PBEsol on HSE06 geometries run on β-Si3N4, platinum at the silicon position, charge -1, spin 1/2, about C1 symmetry, nucleus: N with 2 Si at 1.71 to 1.72 Å and 1 Pt at 2.04 Å, 2.04 Å from the atom with the most spin finished: ¹⁴N Fermi contact hyperfine constant = 7.25 MHz, ¹⁴N dipolar HFCC A_dip (A∥ = A_iso + 2A_dip) = 1.98 MHz, ¹⁴N nuclear quadrupole coupling constant = -3.50 MHz, Voronoi atomic spin population ρ = 0.039 electrons